Task: estimate the DFT (r2SCAN) result for Sc2AuAlC (scandium gold aluminum carbide) (P4/mmm, tetragonal).
Answer: Sc 3d partial density of states at the Fermi level per eV per Sc atom 0.79, Au 5d partial density of states at the Fermi level per eV per Au atom 0.088, Al 3p partial density of states at the Fermi level per eV per Al atom 0.20 and C 2p partial density of states at the Fermi level per eV per C atom 0.16

Q: What does DFT (r2SCAN) give for K3Ag2MgF9 (potassium silver magnesium fluoride) (P4/mmm, tetragonal)?
A: The Ag 4d partial density of states at the Fermi level per eV per Ag atom is 0.90 and the F 2p partial density of states at the Fermi level per eV per F atom is 0.14.

Task: estimate the DFT (r2SCAN) result for Ge3PSc8Se4 (R-3m, rhombohedral).
Answer: Sc 3d partial density of states at the Fermi level per eV per Sc atom 0.29, Ge 4s partial density of states at the Fermi level per eV per Ge atom 0.001, Ge 4p partial density of states at the Fermi level per eV per Ge atom 0.10, P 3p partial density of states at the Fermi level per eV per P atom 0.036 and Se 4p partial density of states at the Fermi level per eV per Se atom 0.043

Task: estimate the DFT (r2SCAN) result for intermetallic CaY5Mg6 (Immm, orthorhombic).
Answer: Ca 3d partial density of states at the Fermi level per eV per Ca atom 0.58 and Y 4d partial density of states at the Fermi level per eV per Y atom 1.26

Task: estimate the DFT (r2SCAN) result for Mg2BiS (R-3m).
Answer: Bi 6s partial density of states at the Fermi level per eV per Bi atom 0.013, Bi 6p partial density of states at the Fermi level per eV per Bi atom 0.73 and S 3p partial density of states at the Fermi level per eV per S atom 0.010

Q: What does r2SCAN+rVV10 give for CuI3 (copper iodide) (P-1, triclinic)?
A: The Cu 3d partial density of states at the Fermi level per eV per Cu atom is 0.10 and the I 5p partial density of states at the Fermi level per eV per I atom is 0.12.

Task: estimate the r2SCAN+rVV10 result for Hf3VSe8 (R-3m).
Answer: Hf 5d partial density of states at the Fermi level per eV per Hf atom 0.058, V 3d partial density of states at the Fermi level per eV per V atom 1.12 and Se 4p partial density of states at the Fermi level per eV per Se atom 0.22

Task: estimate the DFT (r2SCAN) result for Ga2O9SbSr3 (P-3m1, trigonal).
Answer: Sr 4d partial density of states at the Fermi level per eV per Sr atom 0.023, Ga 4s partial density of states at the Fermi level per eV per Ga atom 0.00, Ga 4p partial density of states at the Fermi level per eV per Ga atom 0.004, Sb 5s partial density of states at the Fermi level per eV per Sb atom 0.00, Sb 5p partial density of states at the Fermi level per eV per Sb atom 0.002 and O 2p partial density of states at the Fermi level per eV per O atom 0.36